Computed values

## triclinic MgMo3S4 in #2
r²SCAN+rVV10 results
density ρ: 5.01 g/cc
formation energy with respect to competing phases: 10 meV atom⁻¹
cohesive energy Ec: 5.00 eV atom⁻¹

## Li2GeSe3 in Cc
r²SCAN+rVV10 results
magnetization M: 0.0 μ_B/atom